Calculated properties

[PET-MAD-S 1.6+D3(BJ) (machine-learned potential)] ilmenite-type lithium tantalate (remark: without LO-TO splitting): top zone-centre optical mode = 777 cm-1
[PBE+D3(BJ)] BiPTe2 (P3m1): crystallographic density D_x = 7.369 g/cm3, average distance from each atom to its closest neighbor = 2.885 angstrom, cell length a = 4.131 angstrom, cell length c = 22.65 angstrom, P-site bond distance averaged over the first neighbor shell = 2.823 angstrom
[DFT-PBE] α-gallia: directional harmonic mean hole mass ⟨1/m_h*⟩⁻¹ = 1.405 m_e
[DFT-PBE] Cr4TaHf (P63/mmc): volume per atom = 14 Å^3/atom
[DFT-r2SCAN] ordered Hf0.25Zr0.75O2 (C222): E_f = -3.7 eV atom⁻¹
[PET-OMat-S (machine-learned potential)] PdAg3Cu2Sn2 (Pm): bulk elastic modulus = 93 GPa
[DFT-PBE] ordered W0.5Mo0.5S2, isolated sheet (remark: without LO-TO splitting): top zone-centre optical mode = 447 cm-1
[DFT-PBE] La3Cs3Si2I4 (Cc), -0.5% (001) biaxial strain: cell length a = 10.20 angstrom, b-axis length = 14.45 angstrom, cell length c = 15.64 angstrom, crystallographic density D_x = 4.162 g/cm3, average distance from each atom to its closest neighbor = 3.246 angstrom, shortest I–X distance (X in the first shell) = 3.265 angstrom
[SevenNet-0 (machine-learned potential)] HgCaC2O6 (R-3) (remark: without LO-TO splitting): top zone-centre optical mode = 1362 cm-1
[DFT-PBEsol] Ga2ZnSiO6 (P4/mmm): E_f = -1.1 eV atom⁻¹
[DFT-PBEsol] Co3Fe (Cmmm), +1.2% (001) biaxial strain: total magnetic moment per atom = 1.9 Bohr magnetons per atom
[PET-OMat-S (machine-learned potential)] cubic lead zirconium oxide (Pm-3m): VRH shear modulus G = 77.78 GPa, E_Hill = 199.9 GPa, elastic stiffness constant C11 = 292.9 GPa, elastic stiffness constant C12 = 86.41 GPa, elastic stiffness constant C44 = 64.27 GPa; vs observed: C11 = 180 GPa (cubic perovskite, single crystal, paraelectric phase, just above Tc, slightly clamped, Brillouin light scattering), C44 = 62.6 GPa (cubic perovskite, single crystal, paraelectric phase, close to the antiferroelectric transition temperature, Brillouin light scattering)